{"compound": "Al[CH3CH(CH2)CH3]2 adsorbed on Al3Ta(110) terminated by a layer of Al atoms", "method": "rev-vdW-DF2", "remark": "some starts fell apart, so it may be short-lived", "shortest adsorbate-to-substrate Al–Ta bond distance [Å]": 2.81, "shortest bond between an Al atom of the adsorbate and an Al atom of the surface [Å]": 2.83, "maximum Al–C bond distance in the adsorbate [Å]": 2.05, "longest C-C bond length in the adsorbate [Å]": 1.54}
{"compound": "addition MoO2I2(g) + Si2H6(g) → MoO(SiH3O)(SiH3)I2(g)", "method": "transition-state theory with Eckart tunneling on PBE0-D3(BJ)//ωB97X-D3(BJ)", "remark": "not checked against measurements; may be far slower at low pressure", "log₁₀ of the second-order rate constant (cm³ molecule⁻¹ s⁻¹) in the infinite-pressure limit at 100 °C": -31.9, "log₁₀ of the second-order rate constant (cm³ molecule⁻¹ s⁻¹) in the infinite-pressure limit at 200 °C": -28.3, "log₁₀ of the second-order rate constant (cm³ molecule⁻¹ s⁻¹) in the infinite-pressure limit at 300 °C": -25.9, "log₁₀ of the second-order rate constant (cm³ molecule⁻¹ s⁻¹) in the infinite-pressure limit at 400 °C": -24.3}